Calculated properties

According to HSE06+rVV10 on r²SCAN+rVV10 geometries, free-standing defect-free h-BN monolayer with one Au adatom, at 4% biaxial tensile strain (remark: not checked against measurements) has an out-of-plane migration barrier through the layer from the landing site of 7.18 eV.

At the HSE06+rVV10 on r²SCAN+rVV10 geometries level, one V atom on defect-free freestanding single-layer InSe (remark: not checked against measurements; a trap on the path costs more to leave; the highest hop lies on one face, not in the crossing) shows an out-of-plane migration barrier through the layer from the landing site of 0.12 eV.

According to HSE06+rVV10 on r²SCAN+rVV10 geometries, Sb adatom on free-standing single-layer 1T-PtSe₂ with a V_Pt monovacancy (remark: not checked against measurements; a trap on the path costs more to leave; from below, a trap on the path costs more to leave; the highest hop lies on one face, not in the crossing) has a ΔE‡ for downward passage through the sheet, relative to the landing site on the upper face of 0.73 eV and an activation energy for passing through the sheet from below, starting from the landing site of 3.01 eV.

According to r²SCAN+rVV10, one Ca atom on free-standing graphene with a trivacancy (remark: not checked against measurements; leaving the opening costs more) has an out-of-plane migration barrier through the layer from the landing site of 1.86 eV.

According to RPBE on r²SCAN+rVV10 geometries, single Rh atom on free-standing ML 1T-ZrS₂ with a top-bottom S vacancy pair at the shortest possible separation (remark: not checked against measurements; the empty opening is metastable; leaving the opening costs more) has an out-of-plane migration barrier through the layer from the landing site of 1.02 eV.

According to RPBE on r²SCAN+rVV10 geometries, single Ir atom on S-deficient freestanding monolayer 1T-SnS₂, one S atom removed from the top surface (remark: not checked against measurements; from below, a trap on the path costs more to leave) has a ΔE‡ for downward passage through the sheet, relative to the landing site on the upper face of 2.01 eV and an activation energy for passing through the sheet from below, starting from the landing site of 1.82 eV.

At the r²SCAN+rVV10 level, one Mn atom on free-standing graphene with a six-atom hole (one ring) whose 6 rim atoms are replaced by O (remark: not checked against measurements) shows an out-of-plane migration barrier through the layer from the landing site of 1.10 eV.

According to r²SCAN+rVV10, single Ag atom on free-standing ML 1T-PtS₂ with a top-bottom S vacancy pair at the shortest possible separation (remark: not checked against measurements; the empty opening is metastable) has an out-of-plane migration barrier through the layer from the landing site of 1.85 eV.

At the HSE06+rVV10 on r²SCAN+rVV10 geometries level, one Ni atom on free-standing monolayer 1H-WS2 with one W vacancy (remark: not checked against measurements; leaving the opening costs more) shows an out-of-plane migration barrier through the layer from the landing site of 0.06 eV.

According to RPBE on r²SCAN+rVV10 geometries, Sb adatom on free-standing 1L 1H-MoS₂ with one top-face S atom exchanged for O (remark: not checked against measurements; assumes that the spin changes freely) has a ΔE‡ for downward passage through the sheet, relative to the landing site on the upper face of 6.55 eV and an activation energy for passing through the sheet from below, starting from the landing site of 6.48 eV.

According to HSE06+rVV10 on r²SCAN+rVV10 geometries, single Sn atom on Se-deficient freestanding monolayer 1T-HfSe₂, one Se atom removed from the top surface (remark: not checked against measurements; assumes that the spin changes freely) has a ΔE‡ for downward passage through the sheet, relative to the landing site on the upper face of 3.14 eV and an activation energy for passing through the sheet from below, starting from the landing site of 1.78 eV.

At the rev-vdW-DF2 on r²SCAN+rVV10 geometries level, single Fe atom on freestanding 1H-WSe₂ monolayer with an Se divacancy formed by removing the top and bottom Se atoms of one column (remark: not checked against measurements; assumes that the spin changes freely; leaving the opening costs more) shows an out-of-plane migration barrier through the layer from the landing site of 1.56 eV.